Calculated properties

crystal, symmetry, system, theory, remark, Fermi contact hyperfine constant of ⁷⁵As [MHz], ⁷⁵As anisotropic hyperfine constant b (A∥ = a + 2b) [MHz]
zinc-blende GaAs, F-43m, "vacancy of As next to a vacancy of Ga, charge -1, spin 1/2, about Cs symmetry, nucleus: As with 4 Ga at 2.44 to 2.49 Å, 2.47 Å from the atom with the most spin, mean of 2 alike", HSE, this charge is never the stable one; the isotropic part lacks core polarization; in a test radical the isotropic part was over 25% off the all-electron value, 42.8, 13.0